DFT results

PtRh (P-6m2) was studied in PBEsol+DMFT, where its maximum long-time d-shell magnetic moment in the paramagnetic phase equals 0.264 μ_B, its largest instantaneous d-shell moment m$_{inst}$ equals 1.323 μ_B and its quasiparticle mass enhancement equals 1.202. Within PBEsol+DMFT, CrB-type nickel monoboride (-4.5% uniaxial deformation along [010]) is found to have a maximum long-time d-shell magnetic moment in the paramagnetic phase of 0.030 μ_B, a largest instantaneous d-shell moment m$_{inst}$ of 1.054 μ_B and a quasiparticle mass enhancement of 1.160. Within PBEsol+DMFT, GaNi$_{2}$Hf (Fm$\bar{3}$m, #225) is found to have a maximum long-time d-shell magnetic moment in the paramagnetic phase of 0.085 μ_B, a largest instantaneous d-shell moment m$_{inst}$ of 1.012 μ_B and a quasiparticle mass enhancement of 1.240. Zn$_{2}$Pt$_{2}$IrNiTa$_{2}$ (C222, #21) (+0.8% equibiaxial strain in (001)) was studied in PBEsol+DMFT, where its maximum long-time d-shell magnetic moment in the paramagnetic phase equals 0.243 μ_B, its largest instantaneous d-shell moment m$_{inst}$ equals 1.013 μ_B and its quasiparticle mass enhancement equals 1.262. Bi$_{2}$Co$_{2}$VTi (P$\bar{4}$m2, #115) (constrained to the TiVCo$_{2}$Sb$_{2}$ lattice) was studied in PBEsol+DMFT, where its maximum long-time d-shell magnetic moment in the paramagnetic phase equals 1.201 μ_B, its largest instantaneous d-shell moment m$_{inst}$ equals 2.202 μ_B and its quasiparticle mass enhancement equals 1.877. Ir$_{3}$RuO$_{8}$ (R$\bar{3}$, #148) was studied in PBEsol+DMFT, where its maximum long-time d-shell magnetic moment in the paramagnetic phase equals 0.401 μ_B, its largest instantaneous d-shell moment m$_{inst}$ equals 1.506 μ_B and its quasiparticle mass enhancement equals 1.122. RuCuW$_{4}$Ta$_{4}$ (Cmmm, #65) was studied in PBEsol+DMFT, where its maximum long-time d-shell magnetic moment in the paramagnetic phase equals 0.000 μ_B, its largest instantaneous d-shell moment m$_{inst}$ equals 1.514 μ_B and its quasiparticle mass enhancement equals 1.013. Co$_{2}$ZrSi$_{2}$ (I4/mmm, #139) was studied in PBEsol+DMFT, where its maximum long-time d-shell magnetic moment in the paramagnetic phase equals 0.122 μ_B, its largest instantaneous d-shell moment m$_{inst}$ equals 1.353 μ_B and its quasiparticle mass enhancement equals 1.233. ordered Mg$_{0.5}$Zn$_{0.5}$Hf$_{0.5}$Ti$_{0.5}$N$_{2}$ (P2/m, #10) (+1.2% equibiaxial strain in (001)) was studied in PBEsol+DMFT, where its maximum long-time d-shell magnetic moment in the paramagnetic phase equals 0.000 μ_B and its largest instantaneous d-shell moment m$_{inst}$ equals 1.300 μ_B. Within PBEsol+DMFT, ZnNiSc$_{2}$ (Cmmm, #65) is found to have a maximum long-time d-shell magnetic moment in the paramagnetic phase of 0.065 μ_B, a largest instantaneous d-shell moment m$_{inst}$ of 1.025 μ_B and a quasiparticle mass enhancement of 1.085. CuNiSr$_{2}$ (R3m, #160) was studied in PBEsol+DMFT, where its maximum long-time d-shell magnetic moment in the paramagnetic phase equals 0.063 μ_B, its largest instantaneous d-shell moment m$_{inst}$ equals 0.861 μ_B and its quasiparticle mass enhancement equals 1.109. Within PBEsol+DMFT, ZnNi$_{2}$Sc$_{3}$ (P4/mmm, #123) is found to have a maximum long-time d-shell magnetic moment in the paramagnetic phase of 0.053 μ_B, a largest instantaneous d-shell moment m$_{inst}$ of 1.009 μ_B and a quasiparticle mass enhancement of 1.105. Within PBEsol+DMFT, Co$_{3}$W (I4/mmm, #139) is found to have a maximum long-time d-shell magnetic moment in the paramagnetic phase of 0.449 μ_B, a largest instantaneous d-shell moment m$_{inst}$ of 1.496 μ_B and a quasiparticle mass enhancement of 1.591. V3Ta2TiC6 (P4mm) was studied in PBEsol+DMFT, where its maximum long-time d-shell magnetic moment in the paramagnetic phase equals 0.207 μ_B, its largest instantaneous d-shell moment m$_{inst}$ equals 1.759 μ_B and its quasiparticle mass enhancement equals 1.184. pyrochlore V$_{2}$Lu$_{2}$O$_{7}$ (+1.2% uniaxial deformation along [110]) was studied in PBEsol+DMFT, where its maximum long-time d-shell magnetic moment in the paramagnetic phase equals 0.985 μ_B and its largest instantaneous d-shell moment m$_{inst}$ equals 1.525 μ_B. NiRuMoW (Pmm2, #25) was studied in PBEsol+DMFT, where its maximum long-time d-shell magnetic moment in the paramagnetic phase equals 0.114 μ_B, its largest instantaneous d-shell moment m$_{inst}$ equals 1.770 μ_B and its quasiparticle mass enhancement equals 1.171. Within PBEsol+DMFT, ordered Ta$_{0.5}$Nb$_{0.5}$CoSi (P$\bar{4}$m2, #115) is found to have a maximum long-time d-shell magnetic moment in the paramagnetic phase of 0.050 μ_B and a largest instantaneous d-shell moment m$_{inst}$ of 1.714 μ_B. Within PBEsol+DMFT, Cu$_{3}$Cr (Pm$\bar{3}$m, #221) is found to have a maximum long-time d-shell magnetic moment in the paramagnetic phase of 4.195 μ_B and a largest instantaneous d-shell moment m$_{inst}$ of 4.296 μ_B. Within PBEsol+DMFT, full-Heusler Ru$_{2}$VSi (at 2.5 GPa) (remark: not the ground state) is found to have a maximum long-time d-shell magnetic moment in the paramagnetic phase of 0.719 μ_B, a largest instantaneous d-shell moment m$_{inst}$ of 1.914 μ_B and a quasiparticle mass enhancement of 1.712. Within PBEsol+DMFT, Ni$_{5}$Pt (P$\bar{6}$m2, #187) (-0.75% equibiaxial strain in (0001)) is found to have a maximum long-time d-shell magnetic moment in the paramagnetic phase of 0.427 μ_B, a largest instantaneous d-shell moment m$_{inst}$ of 1.051 μ_B and a quasiparticle mass enhancement of 2.407. SnPdS$_{2}$ (R$\bar{3}$m, #166) (constrained to the PdSnSe$_{2}$ lattice) was studied in PBEsol+DMFT, where its maximum long-time d-shell magnetic moment in the paramagnetic phase equals 0.208 μ_B, its largest instantaneous d-shell moment m$_{inst}$ equals 0.919 μ_B and its quasiparticle mass enhancement equals 1.244. ZrNbN (P4/nmm, #129) was studied in PBEsol+DMFT, where its maximum long-time d-shell magnetic moment in the paramagnetic phase equals 0.057 μ_B and its largest instantaneous d-shell moment m$_{inst}$ equals 1.629 μ_B. NiY (Pm$\bar{3}$m, #221) was studied in PBEsol+DMFT, where its maximum long-time d-shell magnetic moment in the paramagnetic phase equals 0.060 μ_B, its largest instantaneous d-shell moment m$_{inst}$ equals 1.010 μ_B and its quasiparticle mass enhancement equals 1.193. Within PBEsol+DMFT, MnTaTe$_{4}$ (P2/m, #10) is found to have a maximum long-time d-shell magnetic moment in the paramagnetic phase of 3.604 μ_B and a largest instantaneous d-shell moment m$_{inst}$ of 3.751 μ_B. InRhTiMg (F$\bar{4}$3m, #216) was studied in PBEsol+DMFT, where its maximum long-time d-shell magnetic moment in the paramagnetic phase equals 0.074 μ_B and its largest instantaneous d-shell moment m$_{inst}$ equals 1.679 μ_B. Within PBEsol+DMFT, AuNb$_{2}$B$_{2}$ (Cmmm, #65) is found to have a maximum long-time d-shell magnetic moment in the paramagnetic phase of 0.079 μ_B, a largest instantaneous d-shell moment m$_{inst}$ of 1.701 μ_B and a quasiparticle mass enhancement of 1.077. Within PBEsol+DMFT, Hg2MnZnS2Se2 (P1) (+3% (001) biaxial strain) is found to have a maximum long-time d-shell magnetic moment in the paramagnetic phase of 4.808 μ_B and a largest instantaneous d-shell moment m$_{inst}$ of 4.828 μ_B. Within PBEsol+DMFT, Mo$_{3}$N (P6$_{3}$22, #182) is found to have a maximum long-time d-shell magnetic moment in the paramagnetic phase of 0.105 μ_B, a largest instantaneous d-shell moment m$_{inst}$ of 1.775 μ_B and a quasiparticle mass enhancement of 1.138. Within PBEsol+DMFT, RhLiNa$_{2}$H$_{6}$ (P$\bar{3}$m1, #164) is found to have a maximum long-time d-shell magnetic moment in the paramagnetic phase of 0.021 μ_B and a largest instantaneous d-shell moment m$_{inst}$ of 1.038 μ_B. Within PBEsol+DMFT, BaSrFe2N6 (Fm-3m) is found to have a maximum long-time d-shell magnetic moment in the paramagnetic phase of 0.577 μ_B, a largest instantaneous d-shell moment m$_{inst}$ of 1.852 μ_B and a quasiparticle mass enhancement of 1.344. Within PBEsol+DMFT, MnCd$_{4}$Se$_{2}$Te$_{3}$ (Imm2, #44) (remark: not the ground state) is found to have a maximum long-time d-shell magnetic moment in the paramagnetic phase of 4.814 μ_B and a largest instantaneous d-shell moment m$_{inst}$ of 4.834 μ_B. Within PBEsol+DMFT, Ba2Mn2Ni2SbAs3 (C2) is found to have a maximum long-time d-shell magnetic moment in the paramagnetic phase of 2.832 μ_B and a largest instantaneous d-shell moment m$_{inst}$ of 3.190 μ_B.